Simulation summary

With HSE06 hybrid DFT, we obtain for interstitial Cl in rhombohedral BaTiO3 in R3m (remark: the guest may have taken a host atom's site; this charge state isn't settled) a shortest Cl–Ti bond length, q = +1 of 2.38 angstrom and a shortest Cl–Ti bond length, q = -1 of 2.38 angstrom.

Calculations on interstitial Cl in rhombohedral O6 Pb2 Ti1 Zr1 in R3m with HSE06 hybrid DFT (remark: the guest may have taken a host atom's site; this charge state isn't settled) yield a shortest Cl–Ti bond length, q = +1 of 2.38 angstrom.